r2SCAN run on tetragonal intermetallic Al3Hf (I4/mmm), free-standing 1.15 nm diameter [100] nanowire, D0₂₂ structure, 24 atoms per repeat, Al18Hf6 finished: fractional coordination loss 1 − ⟨Z⟩/Z_bulk of the ideal cut (neighbors within 3.33 Å) = 26 %, ratio of undercoordinated to total atoms Nuc/N_tot for the ideal bulk truncation = 75 %